DFT results

formula	system	theory	remark	result
I-42d SiO2 (110)/P6_3/mmc Ru (10-11) interface	-	r2SCAN+rVV10	an idealized interface; this method failed its lab check	static (relaxed-ion) inverse interfacial capacitance -2.6 m²/F; interface contribution to EOT (relaxed ions) -0.9 Å
Cmcm HfSi2 (010)/Pmmn Cu3Al (001) interface	-	r2SCAN+rVV10	-	work of separation per unit area 3.12 J/m²; shortest interatomic distance across the interface 2.30 Å; work function difference (HfSi2 minus Cu3Al) -0.55 eV
Si (001) with a V3Sn overlayer	-	r2SCAN with HSE06 band edges	this method failed its lab check	n-type barrier height 0.45 eV; p-type barrier height 0.67 eV
aluminum contact on germanium, Al(001)/Ge(001), with tellurium replacing germanium at the interface	sheet concentration of 1.55×10¹⁴ atoms/cm²	HSE06 hybrid DFT	a lone dopant may differ; an idealized interface; the same calculation in r2SCAN failed its lab check	E(Ge site, interior of Ge) − E(main interface site) 1.59 eV; energy for Ge-site substitution in the third atomic layer of Ge with respect to the main interfacial site 0.87 eV; energy on the substitutional site in the first atomic layer of Ge relative to the main interface site 0.00 eV
P6_3mc BeO (10-10) grown on P4mm PbTiO3 (210)	-	r2SCAN+rVV10 with HSE06 band edges	-	valence band discontinuity ΔE_v (positive if higher in BeO) -2.12 eV; conduction band discontinuity ΔE_c (positive if higher in BeO) 4.61 eV
I4/mcm Co2B (101)/R-3m PdCoO2 (0001) interface	-	r2SCAN+rVV10	-	work of separation per unit area 5.10 J/m²; shortest interatomic distance across the interface 2.10 Å; work function difference (Co2B minus PdCoO2) 0.01 eV
P-4m2 AlInAs2 (001) [zincblende (100)]/P2_1/c NdS2 (100) interface	-	r2SCAN+rVV10	-	work of separation per unit area 0.96 J/m²; shortest interatomic distance across the interface 2.79 Å; interface dipole Δ -0.26 eV
P6_3/mmc Hf (10-10)/Fm-3m CdO (100)	-	r2SCAN+rVV10 with HSE06 band edges	this method failed a lab check: a barrier's change between two metals on one substrate	n-type barrier height -1.32 eV; p-type barrier height 2.20 eV
BiScO3/Sr0.5Pb0.5SnO3 heterojunction on BiScO3(001)	-	a dielectric-dependent hybrid + spin-orbit coupling	this method failed a lab check: barrier for electrons	conduction band discontinuity ΔE_c (positive if higher in Sr0.5Pb0.5SnO3) -0.397 eV
TiO2-terminated SrTiO3 (001) (cubic perovskite type)/Ga (010) interface	-	r2SCAN+rVV10 with HSE06 band edges	-	n-type barrier height 0.19 eV
c-BN (001) with a Ti2Cu3 overlayer	-	r2SCAN meta-GGA	-	interfacial energy γ 2.99 J/m²
Fd-3m ZrW2 (100)/Pnma Sb2S3 (100) interface	-	r2SCAN+rVV10	this method failed a lab check: work of separation	work of separation per unit area 3.51 J/m²
Fd-3m YNi2 (110)/F-43m GaAs (110) interface	-	r2SCAN+rVV10	-	shortest interatomic distance across the interface 2.26 Å; interface dipole Δ -0.60 eV
P-4m2 InGaSb2 (100) [zincblende (110)] grown on F-43m GaN (110)	-	r2SCAN+rVV10 with HSE06 band edges	-	valence band discontinuity ΔE_v (positive if higher in InGaSb2) 2.20 eV; conduction band discontinuity ΔE_c (positive if higher in InGaSb2) -0.69 eV
H-terminated diamond (111) with a Ti2AlN overlayer	-	r2SCAN with HSE06 band edges	this method failed its lab check	n-type barrier height 4.56 eV; p-type barrier height 0.73 eV
P6_3/mmc Ru (0001)/Pm-3m VTc (111) interface	-	r2SCAN+rVV10	-	work of separation per unit area 5.17 J/m²; shortest interatomic distance across the interface 2.25 Å; work function difference (Ru minus VTc) 1.03 eV
Zn0.5625Mg0.4375S0.8125Se0.1875/MgS heterojunction on ZnSe(001)	-	HSE06 + spin-orbit coupling	-	conduction band discontinuity ΔE_c (positive if higher in MgS) 0.331 eV; valence band discontinuity ΔE_v (positive if higher in Zn0.5625Mg0.4375S0.8125Se0.1875) 0.826 eV; calculated E_g(Zn0.5625Mg0.4375S0.8125Se0.1875) 3.381 eV; calculated E_g(MgS) 4.539 eV
Pnma TaVO5 (100) grown on Fm-3m LiCl (100)	-	r2SCAN+rVV10 with HSE06 band edges	-	valence band discontinuity ΔE_v (positive if higher in TaVO5) -2.02 eV; conduction band discontinuity ΔE_c (positive if higher in TaVO5) -6.41 eV
Sr2TiO4 (001) (K2NiF4 type)/Rh (111) interface	-	r2SCAN+rVV10	-	interfacial spacing d 2.40 Å
I4/mmm KAgO(110) on Pnma BaH2(001)	-	r2SCAN+rVV10 with HSE06 band edges	-	valence band discontinuity ΔE_v (positive if higher in KAgO) -0.35 eV; conduction band discontinuity ΔE_c (positive if higher in KAgO) -1.27 eV
P6_3/mmc Cr2AlC (0001)/P-3m1 La2O2Se (01-11)	-	r2SCAN+rVV10 with HSE06 band edges	this method failed a lab check: a barrier's change between two metals on one substrate	n-type barrier height 0.67 eV; p-type barrier height 2.59 eV
Sc2O3 (110) (bixbyite type)/Pt (001) interface	-	r2SCAN+rVV10 with HSE06 band edges	-	n-type barrier height 3.21 eV
P6/mmm BaAg5(0001) on P63/mmc Zn(0001)	-	r2SCAN+rVV10	-	work of separation per unit area 1.57 J/m²; shortest interatomic distance across the interface 2.58 Å; work function difference (BaAg5 minus Zn) -0.03 eV
Cmc2_1 Si2N2O (110)/F-43m GaP (110) interface	-	r2SCAN+rVV10	-	work of separation per unit area 0.95 J/m²; shortest interatomic distance across the interface 1.76 Å; interface dipole Δ 0.23 eV